Simulation summary

InGaZnO₄ in a low-density amorphous state at 4.75 g/cm³, O atom (bonded to 3 In and 1 Zn at 1.94 to 2.28 Å), undefected host, quenched structure no. 1 by HSE06 on r²SCAN geometries (remark: such values missed their lab check; a learned potential made the glass) -> C_Q(¹⁷O) 3.38 MHz